Calculations on ordered Ge6.5Si0.5C (Cm) (uniaxial [001] strain of -2%) with r2SCAN meta-GGA yield a volume of 19.3 Å³ per atom.